Simulation summary

[r²SCAN] rhombohedral ordered La₂ZnIn₀.₅Al₀.₅ in R3̄m: lanthanum 5d occupation number per atom = 2.4, lanthanum 5d band centre (filled states only, Fermi level at zero) = -1.61 eV, lanthanum 4f occupation number per atom = 0.1, lanthanum 4f band centre (filled states only, Fermi level at zero) = -0.88 eV, zinc 3d occupation number per atom = 10, zinc 3d band centre (filled states only, Fermi level at zero) = -7.15 eV
[r²SCAN] monoclinic CoNi₄Ir₂ in C2/m: cobalt 3d occupation number per atom = 7.6, cobalt 3d band centre (filled states only, Fermi level at zero) = -2.97 eV, nickel 3d occupation number per atom = 8.8, nickel 3d band centre (filled states only, Fermi level at zero) = -2.24 eV, iridium 5d occupation number per atom = 8.0, iridium 5d band centre (filled states only, Fermi level at zero) = -3.60 eV